DFT results

DFT-r2SCAN gives tetragonal Zr2Rh (I4/mmm, No. 139) an interband part of Im ε(ω) at a photon energy of 0.5 eV of 78, an interband part of Im ε(ω) at a photon energy of 0.75 eV of 58, an interband part of Im ε(ω) at a photon energy of 1 eV of 30, an interband part of Im ε(ω) at a photon energy of 1.25 eV of 27, an interband part of Im ε(ω) at a photon energy of 1.5 eV of 30 and an interband part of Im ε(ω) at a photon energy of 2 eV of 29. DFT-r2SCAN gives trigonal Ca3Mg2Ni2As4 (P-3m1, No. 164) a density of states at the Fermi energy of 0.37 per eV per atom. DFT-r2SCAN gives orthorhombic ScCoSi2 (Pnma, No. 62) a heat of formation of -0.68 eV atom⁻¹. DFT-r2SCAN predicts that tetragonal BaMgRhAl2 (P4/mmm, No. 123) has a magnitude of the Al quadrupole coupling constant of 22.1 MHz and a highest nuclear quadrupole resonance frequency of aluminum of 6.56 MHz.